At the r2SCAN meta-GGA level, Zr2TiZn3 (P4/mmm) shows a cell volume per atom of 17 Å3/atom.
At the r2SCAN meta-GGA level, BaLa₂RuO₇ (P2₁/c) shows a cell volume per atom of 14 Å3/atom.
At the r2SCAN meta-GGA level, Sc₄FeZn (C2/c) shows a cell volume per atom of 21 Å3/atom.
At the r2SCAN meta-GGA level, BaCa₇ (Fm-3m) shows a cell volume per atom of 46 Å3/atom.
According to r2SCAN+U, CsNpI₄ (C2/c) has a cell volume per atom of 53 Å3/atom.
According to r2SCAN meta-GGA, Mn4FeNi15 (P4/mmm) has a cell volume per atom of 11 Å3/atom.
At the r2SCAN meta-GGA level, Fe₆Co (R-3m) shows a cell volume per atom of 12 Å3/atom.
At the r2SCAN meta-GGA level, Sr8GaSn2 (C2/m) shows a cell volume per atom of 40 Å3/atom.
At the r2SCAN+rVV10 level, C₇H₁₀N₆O₈ (C2/c) shows a cell volume per atom of 9 Å3/atom.
According to r2SCAN+rVV10, TlAsI4 (C2/c) has a cell volume per atom of 48 Å3/atom.
At the r2SCAN+rVV10 level, NiPdTaTe₃ (P2₁/m) shows a cell volume per atom of 24 Å3/atom.
According to r2SCAN meta-GGA, Y₁₀Ga₃As₃ (P-62m) has a cell volume per atom of 25 Å3/atom.